Q: What does r²SCAN+rVV10 give for the (100) surface of AuIn2 [P4/nmm] (7.1 Å film) (remark: doubtful: it includes the strain energy of another functional's geometry)?
A: The surface energy γ is 0.6 J/m2.

Task: estimate the DFT-PBEsol result for the (010) surface of HfZr3O8 [Immm] (10.4 Å film) (remark: doubtful: it includes the strain energy of another functional's geometry).
Answer: surface energy γ 1.2 J/m2

Q: What does SCAN give for body-centered cubic columbium(110) (film thickness 13.8 Å) (remark: doubtful: it includes the strain energy of another functional's geometry)?
A: The surface energy γ is 2.2 J/m2.
Measurements on Nb (Im-3m) find a mean surface energy of 2.1 J/m² (high temperature, near melting point).

Task: estimate the DFT-PBE result for the (11-20) surface of α-GeTe [R3m] (6.2 Å film) (remark: doubtful: it includes the strain energy of another functional's geometry).
Answer: surface energy γ 0.4 J/m2

Q: What does DFT-r2SCAN give for rutile-type calcium dibromide(001) (film thickness 11.0 Å)?
A: The surface energy γ is 0.4 J/m2.

Q: What does SCAN give for anatase-type zirconium(IV) oxide(001) [I4_1/amd, #141] (film thickness 13.3 Å) (remark: doubtful: it includes the strain energy of another functional's geometry)?
A: The surface energy γ is 1.3 J/m2.
Measurements on ZrO2 (monoclinic, P21/c) find a mean surface energy of 3.4 J/m² (surface enthalpy, anhydrous surface, averaged over facets, calorimetry on nanoparticles).

Task: estimate the DFT-PBEsol result for NiPtSi2(010) [Pmn2_1, #31] (film thickness 10.8 Å) (remark: doubtful: it includes the strain energy of another functional's geometry).
Answer: surface energy γ 2.1 J/m2

Task: estimate the DFT-PBEsol result for Ca2In(010) [Pnma, #62] (film thickness 5.3 Å).
Answer: surface energy γ 0.6 J/m2

Task: estimate the WC result for hcp nickel(0001) (film thickness 4.0 Å) (remark: doubtful: it includes the strain energy of another functional's geometry).
Answer: surface energy γ 2.1 J/m2
Measurements on Ni (Fm-3m) find a mean surface energy of 2.3 J/m².

Q: What does PET-OMAD-S (machine-learned potential) give for C2ScTa(11-20) [R-3m, #166] (film thickness 4.8 Å)?
A: The surface energy γ is 3.6 J/m2.

Q: What does PET-OMAD-S+D3(BJ) (machine-learned potential) give for the (11-20) face of lithium gallium diselenide (LiGaSe2) [R3m, #160] (film thickness 16.2 Å)?
A: The surface energy γ is 0.5 J/m2.

Task: estimate the PET-OMAD-S (machine-learned potential) result for Ag2CuIn(11-20) [P3m1, #156] (film thickness 8.9 Å).
Answer: surface energy γ 0.7 J/m2

Task: estimate the DFT-PBE result for GeSi3TiV(100) [C2, #5] (film thickness 6.3 Å).
Answer: surface energy γ 1.8 J/m2

Task: estimate the SCAN result for the (001) face of titanium(IV) oxide (TiO2) [Pnma, #62] (film thickness 4.5 Å) (remark: doubtful: it includes the strain energy of another functional's geometry).
Answer: surface energy γ 0.9 J/m2
In experiments on TiO2 (rutile, P42/mnm), the mean surface energy is 2.2 J/m² (calorimetry).

Task: estimate the PBE+D4 result for Cl2KTl(10-10) [P-3m1, #164] (film thickness 7.5 Å) (remark: doubtful: it includes the strain energy of another functional's geometry).
Answer: surface energy γ 0.2 J/m2

Task: estimate the PET-MAD-S 1.6 (machine-learned potential) result for AsPTa2(11-20) [P-6m2, #187] (film thickness 8.3 Å).
Answer: surface energy γ 2.3 J/m2